First-principles data

a-InGaZnO4 (low density, 5.53 g/cc), O atom (neighbours Zn at 1.98 Å (which has 4 O), In at 2.05 Å (4 O), In at 2.11 Å (5 O); 2.74 Å from the defect) at an O vacancy (charge +1; the missing O was bonded to 1 In and 2 Ga; nearest metals Ga at 1.7 Å, In at 1.8 Å, Ga at 2.5 Å, Zn at 3.4 Å and In at 3.4 Å) by HSE06 on r²SCAN geometries (remark: not checked against measurements; a learned potential made the glass; this form is never the stable one in HSE06) → isotropic hyperfine interaction constant of the ¹⁷O nucleus -43.7 MHz, smallest-magnitude principal value of the ¹⁷O hyperfine tensor -26.3 MHz, ¹⁷O hyperfine coupling Ayy (intermediate-magnitude principal value) -26.6 MHz, largest-magnitude ¹⁷O A-tensor principal component -78.2 MHz